Formula; System; Theory; Remark; Quadrupole coupling C_Q of ⁶⁷Zn [MHz]
low-density amorphous InGaZnO4 (5.53 g/cm³); "Zn atom (bonded to 4 O and 1 H; to 3 O without the defect; 1.74 Å from the defect) at an O vacancy holding two H (charge +2; as one H on metal and a hydroxyl; the missing O was bonded to 1 Ga and 2 Zn; nearest metals Ga at 2.1 Å, Zn at 2.2 Å, Zn at 2.5 Å, Zn at 3.3 Å and Ga at 3.9 Å)"; HSE06 on r2SCAN geometries; "such values missed their lab check; a learned potential made the glass"; 28.0